Within PBE0-1/3, TaNbNi2Ga2 (P-4m2) (remark: doubtful: it includes the strain energy of another functional's geometry) is found to have an energy of mixing from TaNiGa and NbNiGa in the F-43m structure of -0.333 meV/atom.
Within rSCAN, ordered Ta0.75Nb0.25NiGa (P-43m) (remark: doubtful: it includes the strain energy of another functional's geometry) is found to have an energy of mixing from TaNiGa and NbNiGa in the F-43m structure of -0.199 meV/atom.